Computed values

- Mg3La3Pt2Pd (No. 189), +1% biaxial strain in the (0001) plane: HSEsol electronic DOS in a window of about ±0.2 eV centered on the Fermi energy 0.618 states/eV per atom
- SrLi4Ge3 (No. 123): DFT (r2SCAN) electronic DOS in a window of about ±0.2 eV centered on the Fermi energy 0.439 states/eV per atom
- In3BP4 (No. 38), on the lattice of Ga3BP4: WC electronic DOS in a window of about ±0.2 eV centered on the Fermi energy 0.041 states/eV per atom
- PbSiP2 (No. 122), on the lattice of CdSiP2: hybrid DFT (HSE06) electronic DOS in a window of about ±0.2 eV centered on the Fermi energy 0.183 states/eV per atom
- TiCu2Al (No. 194), +1.5% biaxial strain in the (0001) plane, other dimensions held: DFT-PBEsol electronic DOS in a window of about ±0.2 eV centered on the Fermi energy 0.438 states/eV per atom, strain energy per atom 6.119 meV atom⁻¹, mean in-plane stress σ_∥ (positive = tensile) 4.972 GPa
- Eu2CuH6 (No. 164): PBEsol+U+SOC electronic DOS in a window of about ±0.2 eV centered on the Fermi energy 0.221 states/eV per atom, maximum local spin moment 6.624 μB, magnitude of the largest atomic orbital magnetic moment 0.093 μB
- MnP-type molybdenum monoarsenide: MGGAC electronic DOS in a window of about ±0.2 eV centered on the Fermi energy 0.510 states/eV per atom
- Ca2Cu3As (No. 166): DFT (LDA) electronic DOS in a window of about ±0.2 eV centered on the Fermi energy 0.559 states/eV per atom
- Ta3Bi4 (I4/mmm): hybrid DFT (HSE06) electronic DOS in a window of about ±0.2 eV centered on the Fermi energy 0.598 states/eV per atom
- InAg2Sn4 (No. 12), on the lattice of PdAg2Sn4: vdW-DF-cx electronic DOS in a window of about ±0.2 eV centered on the Fermi energy 0.405 states/eV per atom
- YCuO3 (R-3c), -0.8% biaxial strain in the (0001) plane: DFT (r2SCAN) electronic DOS in a window of about ±0.2 eV centered on the Fermi energy 0.216 states/eV per atom, strain energy per atom 1.505 meV atom⁻¹, mean in-plane stress σ_∥ (positive = tensile) -2.895 GPa
- Ta2WGe2 (No. 127), -1.5% biaxial strain in the (001) plane: DFT (LDA) electronic DOS in a window of about ±0.2 eV centered on the Fermi energy 0.519 states/eV per atom, strain energy per atom 7.857 meV atom⁻¹, mean in-plane stress σ_∥ (positive = tensile) -5.507 GPa